DFT results

WTa6Si (Pm-3)
functional: DFT-r2SCAN
bulk modulus B: 213 GPa

PbAu3La4 (Pmm2)
functional: DFT-PBEsol
bulk modulus B: 67 GPa

Na4KCl5 (Immm)
functional: PET-OMAD-S+D3(BJ) (machine-learned potential)
bulk modulus B: 27 GPa

GaPdZrLi (P-43m)
functional: MACE-MPA-0 (machine-learned potential)
bulk modulus B: 91 GPa